Computed values

[r2SCAN-D4//ωB97X-D3(BJ)] dissociative electron ionisation of an isolated GeHF2Cl molecule into GeHFCl⁺, atomic fluorine and 2 outgoing electrons (remark: not checked against measurements): thermochemical threshold at 0 K = 13.91 eV
[ωB97M-V//ωB97X-D3(BJ)] HfCl⁺ formation via neutral loss of NH3 from HfCl(NH3)⁺ in the gas phase (remark: not checked against measurements; spin-contaminated): ΔE_diss(0 K) = 2.25 eV
[r²SCAN] a-InGaZnO4 (cooling rate 270 K/ps), Ga atom (bonded to 5 O; to 4 O without the defect; 3.35 Å from the defect) at an O vacancy (charge +2; the missing O was bonded to 1 In and 2 Ga; nearest metals Ga at 2.1 Å, In at 2.2 Å, Ga at 2.4 Å, Zn at 3.0 Å and Ga at 3.0 Å) (remark: such values missed their lab check; a learned potential made the glass; includes a lasting rearrangement of the glass): ⁷¹Ga quadrupole coupling C_Q (eQV_zz/h) = 10.1 MHz, EFG asymmetry parameter η = 0.69
[r2SCAN with HSE06 band edges] Si, silver substitutional (Ag_Si), growth conditions chosen to minimise the dopant's formation energy, chemical potentials of 0 eV (Ag) and 0 eV (Si) referenced to the elements (remark: not checked against measurements): ΔE_f(q = +1) with the Fermi energy at the VBM = 2.33 eV, ΔE_f(q = 0) with the Fermi energy at the VBM = 2.75 eV, ΔE_f(q = -1) with the Fermi energy at the VBM = 3.60 eV, ΔE_f(q = -2) with the Fermi energy at the VBM = 4.86 eV, ΔE_f(q = -3) with the Fermi energy at the VBM = 6.85 eV, E_form (E_F at midgap) = 2.75 eV
[ωB97M-V//ωB97X-D3(BJ)] gas-phase ion-pair formation e⁻ + isoprene → CH3C(CH2)CCH2⁺ + H⁻ + e⁻, parent molecule: 2-methyl-1,3-butadiene (remark: not checked against measurements): thermochemical threshold at 0 K = 10.67 eV
[DD-RSH-CAM] corundum (Al2O3), hydrogen replacing oxygen (H_O) (remark: the carriers may be the host's own; a charge may not be stable; this method missed its lab check on levels): 300 K emission peak width (FWHM) for capture of a VBM hole by the 0 charge state = 1.16 eV
[r²SCAN] 4H-SiC, oxygen interstitial defect adjacent to beryllium replacing silicon (O_i–Be_Si), 4H polytype, charge -2, Cs symmetry, local vibrational mode: the 4th highest of 5, mostly of atoms other than the defect's O and Be, in a phonon gap: largest single-atom fractional contribution to the mode kinetic energy among the 3 C neighbors 1.87 Å away from the Be of the defect = 0.48, fraction of the mode's kinetic energy on a C atom 1.87 Å from the defect's Be atom (2nd largest fraction among 3 such atoms) = 0.09, fractional contribution of the defect's beryllium atom to the kinetic energy of the mode = 0.07, 3rd largest fractional contribution to the mode kinetic energy among the 3 C neighbors 1.87 Å away from the Be of the defect = 0.05, mode KE fraction on one C (1.42 Å from defect O) = 0.03
[ωB97M-V//ωB97X-D3(BJ)] Si(SiCl3) + Cl channel of gas-phase Si(SiCl3)Cl dissociation (remark: not checked against measurements): bond dissociation energy at 0 K = 4.27 eV
[HSE06 + one-dimensional multiphonon theory] baddeleyite-type HfO2, hydrogen interstitial defect adjacent to carbon replacing oxygen (H_i–C_O), 3-fold Hf-coordinated O site, mean distance 2.08 Å, total magnetic moment 0 μB for q = +3 and 1 μB for q = +2, metastable configuration for q = +3 (remark: it has rearranged away from the named sites; one charge is never the lowest (negative U); the carrier changes its orbital on the way; one vibration describes it poorly; from an extrapolated curve; near or past the s-wave limit, so it only shows fast capture; such values missed their lab check badly, and real capture can be far faster): electron-capture cross section of the +3 charge state at 300 K, direct multiphonon process = 4.9e-14 cm², electron-capture cross section of the +3 charge state at 150 K, direct multiphonon process = 7.3e-14 cm², electron-capture cross section of the +3 charge state at 450 K, direct multiphonon process = 4.2e-14 cm², direct multiphonon rate coefficient for electron capture at T = 300 K into the defect with initial charge q = +3 = 4.6e-07 cm³/s, activation energy of the electron capture cross-section near 300 K, charge state +3 = -0.01 eV
[ωB97M-V/SMD//B3LYP-D4 with 12 explicit outer waters and a learned potential's vibrations] aqueous conversion of [InBr(H2O)5]²⁺ (octahedral, singlet) to [InBr(H2O)6]²⁺ (pentagonal bipyramidal, singlet), balancing H2O in the liquid state (remark: not checked against measurements; unsure by about 10 kJ/mol): standard free energy change ΔG° at 25 °C = 19.0 kJ/mol
[r2SCAN ΔSCF on r2SCAN+rVV10 geometries] SiO2 (amorphous, 4.1 surface OH per nm²), N atom (in a molecule with no bond to the surface; bonded to 2 C and Hf; one of 3 alike) of intact adsorbed HfCp(NMe2)3, surface coverage 0.69 nm⁻² (remark: its lab check passed, but had no case like this; one small patch, and a learned potential made the glass; the surface is metastable, as it has a lower form; at best metastable, as a reacted form is lower): N 1s binding energy (referenced to the vacuum level of the adsorbate-free surface, calibrated to one measured line) = 403.45 eV
[r2SCAN+rVV10] bare monoclinic ZrO2(-111), reaction Zr* + Hdmae(g) → Zr(dmae)* + H* (on O) (dmae = 2-dimethylaminoethoxide) at a top Zr atom (originally bonded to 6 O), 1.33 nm² cell (remark: not checked against measurements): reaction energy of the ligand uptake step = -2.69 eV
[HSE06 on r2SCAN geometries] InP in F-43m, intrinsic stacking fault on (111), with 10×10²⁰ free holes per cm³ (remark: not checked against measurements; the cell has little or no gap): fault energy per unit area = 16.6 mJ/m²
[RPBE on r2SCAN geometries] Ag in Fm-3m, cubic, Ag vacancy at the (111) unstable stacking fault along the 1/6[11-2] slip path (remark: not checked against measurements): segregation energy at the site closest to the fault plane (negative = bound) = -0.023 eV
[PW6B95-D3(BJ)//ωB97X-D3(BJ)] reactant complex of the gas-phase abstraction Pt(CH3)2(cod) + OH → Pt(cyclo[CH2CH2CHCHCH2CHCHCH])(CH3)2 + H2O, doublet; cod: 1,5-cyclooctadiene (remark: not checked against measurements): relative enthalpy ΔH at 298 K (isolated reactants taken as zero) = -80.9 kJ/mol
[optB88-vdW//rev-vdW-DF2] Mo((CH3)3CN)2(N(CH3)2)2 adsorbed on Mo(110) precovered with 4.6 H per nm², simulation cell of 1.75 nm² in the surface plane (remark: the same calculation in rev-vdW-DF2 missed its lab check on clean surfaces): E_ads (negative if bound) = -4.62 eV, weakening of adsorption relative to the clean surface (positive if weaker) = 0.07 eV
[CCSD(T)//PBE0-D3(BJ)] the gas-phase reaction S(OMe)2 → SH(OMe) + HCHO (remark: not checked against measurements): ΔH‡_298K for a single step = 324.0 kJ/mol
[PBEsol + Kubo-Greenwood] Al in Fm-3m, randomly placed interstitial N atoms, 5.8 per 100 lattice sites, atoms at rest, averaged over directions (remark: not checked against measurements): electrical resistivity in the T → 0 limit = 19.6 micro-ohm cm, concentration-normalised residual resistivity of the defects = 3.4 μΩ cm per % of sites
[PBE0-D3(BJ) on r2SCAN+rVV10 geometries] Si40C44H60 model of a-SiC:H at 42 at% H, reaction Si-Si + HCl → Si-Cl + H-Si of one molecule with one Si-Si bond, at one 2.4 Å Si–Si bond selected for a low-lying TS, attacked centre linked to 3 C and 1 Si, leaving centre to 3 C and 1 Si with its back bonds at 96°, 101° and 118° to that bond (remark: barely checked against measurements; the glass is a bond-switching model; probably about 0.2 eV too low, to judge by coupled cluster on molecules): barrier height ΔE‡ relative to the infinitely separated molecule and glass = 0.35 eV, barrier height from the molecule's lowest-energy configuration adjacent to the bond = 0.66 eV
[transition-state theory on RPBE with PBEsol's prefactor] lone rhodium adatom at a B step on Rh(111) whose edge has silver in every second site (remark: the same calculation in r2SCAN+rVV10 missed its lab check on barriers; the adatom is metastable, as it's lower once it enters or rearranges the surface; the added element's arrangement is assumed; the prefactor is assumed, and may be tenfold off): per-path rate constant for interlayer exchange down the step at 25 °C = 1.2e+06 s⁻¹, per-path rate constant for interlayer exchange down the step at 100 °C = 2.1e+07 s⁻¹, per-path rate constant for interlayer exchange down the step at 250 °C = 5.7e+08 s⁻¹, per-path rate constant for interlayer exchange down the step at 400 °C = 3.6e+09 s⁻¹
[scalar-relativistic CCSD(T)] free pair of neutral beryllium and phosphorus atoms, lowest electronic state found, relative to the separated-atom limit (remark: not checked against measurements): potential energy of interaction with the atoms 1.3 Å apart = 6.321 eV, potential energy of interaction with the atoms 1.4 Å apart = 3.557 eV, potential energy of interaction with the atoms 1.5 Å apart = 1.533 eV, potential energy of interaction with the atoms 1.6 Å apart = 0.270 eV, potential energy of interaction with the atoms 1.8 Å apart = -0.596 eV
[HSE06 ΔSCF] amorphous HfO2/amorphous SiO2 heterostructure, Si atom (bonded to 4 O at 1.60 to 1.65 Å; 3.4 Å from the defect's centre; 2.3 Å into the amorphous SiO2 from the interface) at interstitial H (charge +1; 2.1 Å into the amorphous SiO2 from the interface) in a stack (remark: atoms' shifts narrowly missed their lab check; one small model of the interface; the frozen core made Si's shifts 12% too large in test molecules; not converged with the cell's size): Si 2p CLS vs. mean BE inside defect-free a-SiO2 = 0.25 eV
[r2SCAN + T-matrix and Boltzmann transport] wurtzite GaN in P63mc, interstitial O, charge -2, no free-carrier scattering, 1e20 defects/cm³, averaged over directions (remark: this method missed its lab check on dopants that give free carriers; the defect's scattering is probably a little low): κ_ph at T = 200 K = 136 W/(m·K), κ_ph at T = 400 K = 78.0 W/(m·K), κ_ph at T = 600 K = 57.8 W/(m·K)
[rev-vdW-DF2] bare Cu(111) substrate, ordered monolayer of the amine C10H6F17N (R-NH2 → RNH2*, R = 1H,1H,2H,2H-perfluorodecyl), 2.6 molecules/nm², 1 per cell (remark: not checked against measurements): SAM formation energy per molecule vs the unfunctionalized surface and gas-phase precursor (negative if exothermic) = -1.34 eV, grafting energy per unit area from the vapour onto the ungrafted surface (negative = favourable) = -3.5 eV/nm², substrate workfunction (WF) before SAM deposition = 5.08 eV
[optB86b-vdW] bilayer van der Waals heterostructure of PtSe2 on ZrS2 with parallel AbC BcA stacking, anion positions in capital letters, lowest plane first, strained to remove the lattice mismatch (remark: not checked against measurements): E_v vs. top-surface vacuum level = -5.756 eV, CB edge position vs. top vacuum level = -5.326 eV
[rev-vdW-DF2//r2SCAN+rVV10] clean (100) surface of TiN, (benzene)(1,3-cyclohexadiene)ruthenium adsorbed on a full inhibitor layer of acetic acid (bound by AcOH → C2H3O2* + ½ H2; 5.6 per nm²), lateral cell area: 1.78 nm² (remark: not checked against measurements): energy of molecular adsorption, with negative values meaning bound = -0.44 eV
[HSE06 on r2SCAN geometries] non-crystalline In–Ga–Zn oxide with [In]:[Ga]:[Zn] = 3:1:1, O atom (bonded to 2 In and 2 Ga; to 2 In and 1 Ga without the defect; 3.57 Å from the defect) at interstitial H (charge -1; as H on metal; nearest metals Ga at 1.7 Å, In at 1.8 Å, Zn at 2.7 Å, In at 3.2 Å and In at 3.3 Å) (remark: such values missed their lab check; a learned potential made the glass; usually not the lowest form at this charge): ¹⁷O QCC (C_Q) = 2.71 MHz
[rev-vdW-DF2] CH3C(C)CH3 adsorbed on the Ni(111) surface: shortest adsorbate-to-substrate C–Ni bond distance = 1.85 Å, longest C-C bond length in the adsorbate = 1.51 Å
[CCSD(T)//ωB97X-D3(BJ)] gaseous Mo(O2CH)2, name: bis(formato)molybdenum (remark: not checked against measurements; spin-contaminated): vertical electron affinity (VEA) = 0.43 eV
[r²SCAN] Si solute at the Σ7(21-30)[0001] STGB in hcp Ru, most energetically favourable interstice, solute density of one atom per 0.61 nm² (remark: this method missed its lab check): segregation energy relative to a substitutional site in bulk Ru (negative = favorable segregation) = -0.43 eV
[r²SCAN] amorphous ternary oxide containing indium and zinc in a mole ratio of 1 to 3, O atom (bonded to 1 In and 3 Zn; 2.87 Å from the defect) at an O vacancy (charge +2; the missing O was bonded to 4 In; nearest metals In at 2.2 Å, In at 2.5 Å, In at 2.6 Å, In at 2.6 Å and Zn at 2.9 Å) (remark: such values missed their lab check; a learned potential made the glass): ¹⁷O QCC (C_Q) = -2.12 MHz, EFG asymmetry parameter η = 0.34
[r2SCAN on r2SCAN+rVV10 geometries] amorphous-phase Ta2O5, reaction Ta-O + H2 → Ta-H + H-O of one molecule with one Ta-O bond, at the bond with the lowest TS energy found (remark: barely checked against measurements; a learned potential made the glass; probably about 0.2 eV too low, to judge by coupled cluster on molecules; the search is unsure in glasses with a metal; reducing the cations instead may be far more favourable; the attacked bond doesn't fully break): barrier height from the molecule's lowest-energy configuration adjacent to the bond = 0.74 eV